Computed values

At the ωB97X-D3(BJ) level, the product complex of the gas-phase protolysis Pt(MeCp)(CH3)3 + PH3 → Pt(CH3)3(PH2) + MeCpH (singlet; MeCpH: 1-methylcyclopentadiene) shows a H-C bond distance (bond that forms during the reaction) of 1.10 angstrom and a H-C Mayer bond order (bond formed by the reaction) of 0.92. At the ωB97X-D3(BJ) level, the transition state of the gas-phase protolysis NiCp2 + CH3C(O)OH → Ni(CH3C(O)O)Cp + CpH (via the spin-triplet route) shows a H···C separation in the nascent bond of 1.37 angstrom and a MBO of the forming H–C bond of 0.50.